According to HSE06, As on Ga's site next to B on Ga's site in zinc-blende GaAs [F-43m] (charge +1, spin 1/2, about Cs symmetry, nucleus: As with 4 As at 2.49 to 2.65 Å, part of the defect, 2.65 Å from the atom with the most spin) has a ⁷⁵As nuclear quadrupole coupling constant of -19.3 MHz, a η of 0.10, a N↑ − N↓ in the atom's Voronoi cell of 0.059 electrons, a PAW-sphere s spin population of the atom of 0.099 electrons, a net p-electron spin within the atom's projector augmented-wave sphere of -0.028 electrons and an integrated d spin density inside the atomic PAW sphere of 0.002 electrons.